DFT results

With DD-r2SCAN, we obtain for a V(C) center in 3C-SiC [F-43m] (total magnetic moment 1 μB for q = +1 and 0 μB for q = 0) a ΔQ (+1/0) of 1.91 amu^½ Å and a largest atomic displacement between the +1 and 0 charge states of 0.16 Å.